1. C₂Nb₄SnZn(112̄0) surface (P6̄m2, no. 187), d_slab = 7.9 Å: PET-MAD-S 1.6 (machine-learned potential) surface energy per unit area 2.28 J/m²
2. C₂Mg (P4₂/mnm, no. 136), As substituting for Mg, sublattice concentration 1/16: GGA-PBEsol M_tot per cell 1 μ_B, maximum atom-resolved spin moment 0.295 μ_B
3. Rh₃Sn₂Y (P6mm, no. 183), neutral vacancy on the Sn sublattice, 36-atom supercell, referenced to the pure elements: PET-MAD-S 1.6 (machine-learned potential) formation energy E_f 3.18 eV
4. Ga₂In₃Rh₈Ti₂Zn (I4/mmm, no. 139): SG4 DOS within ~0.4 eV of E_F 0.482 states/eV per atom
5. FeMnNi₃Pd₂Pt (Pm, no. 6): HISS (remark: doubtful: the cell isn't fully relaxed) DOS within ~0.4 eV of E_F 0.283 states/eV per atom, electron spin polarization in an energy window around E_F -19.78 %, maximum atom-resolved spin moment 4.447 μ_B
6. Co₂SrZn₃ (P6/mmm, no. 191), neutral vacancy on the Co sublattice, 36 atoms/cell: r2SCAN+rVV10 (remark: doubtful: the moment doesn't fit the electron count, so bands are partly filled on this k-mesh) M_tot per cell 2.198 μ_B, maximum atom-resolved spin moment 1.720 μ_B
7. F₇KTi₂ (Cmmm, no. 65), neutral vacancy on the F sublattice (site 1 of 3), 30 atoms/cell: r²SCAN mean outward displacement of first-shell atoms from the defect site 0.060 Å, largest displacement of a host atom 0.162 Å
8. ordered GaSe₀.₇₅S₀.₂₅ (Pmc2₁, no. 26), sheet, 1-layer slab: HSE06+D3 cleaving energy 0.19 J/m²
9. Cd2Sn4Se5S (Cmmm): SevenNet-l3i5 (machine-learned potential) (remark: doubtful: it includes the strain energy of another functional's geometry) ΔE_mix vs. I4/mmm CdSn₂S₃ and I4/mmm CdSn₂Se₃ 1.291 meV atom⁻¹
10. HfS₄Sr₂ (Pbam, no. 55), F substituting for S (next to 2 Hf), sublattice concentration 1/16: r²SCAN lattice parameter a 7.390 Å, cell length b 11.96 Å, unit-cell edge length c 3.948 Å, mean distance between the dopant and its 2 nearest neighbours 2.313 Å, volume change per atom -0.215 %
11. B₂CrTa (Pm, no. 6): GGA-PBEsol mean atomic volume 9.7 Å3/atom
12. Ge₇Mn₂Y₃ (P2/m, no. 10), neutral vacancy on the Ge sublattice (site 2 of 4), 24 atoms/cell: GGA-PBEsol (remark: doubtful) DOS within ~0.4 eV of E_F 0.659 states/eV per atom, electron spin polarization in an energy window around E_F -3.97 %, M_tot per cell 1.571 μ_B, maximum atom-resolved spin moment 2.526 μ_B